Calculated properties

crystal  method  result
vapor-phase conversion of Ni(CO)₃ into NiH(CH₃O)(CO)₃ via CH₃OH oxidative addition  ωB97X-D3(BJ)  Hirshfeld charge of Ni in the first reactant -0.04 e; r(O-H) for the reacting bond of reactant 2 0.96 Å; MBO(O–H) for the reacting bond in the second reactant 0.98; q_Hirshfeld(O) in reactant 2 -0.26 e
vapor-phase conversion of Ni(CO)₃ into NiH₂(CO)₃ via H₂ oxidative addition  ωB97X-D3(BJ)  Hirshfeld charge of Ni in the first reactant -0.04 e; second-reactant H-H bond length for the bond that reacts 0.76 Å; Mayer bond order for the H-H bond of the second reactant that undergoes reaction 1.00
vapor-phase conversion of Ni(PF₃)₃ into NiH(NH₂)(PF₃)₃ via NH₃ oxidative addition  ωB97X-D3(BJ)  Hirshfeld charge of Ni in the first reactant -0.19 e; r(N-H) for the reacting bond of reactant 2 1.01 Å; MBO(N–H) for the reacting bond in the second reactant 1.00; q_Hirshfeld(N) in reactant 2 -0.33 e
the gas-phase oxidative addition Ni(CO)3 + NH3 → NiH(NH2)(CO)3  ωB97X-D3(BJ)  Hirshfeld charge of Ni in the first reactant -0.04 e; r(N-H) for the reacting bond of reactant 2 1.01 Å; MBO(N–H) for the reacting bond in the second reactant 1.00; q_Hirshfeld(N) in reactant 2 -0.33 e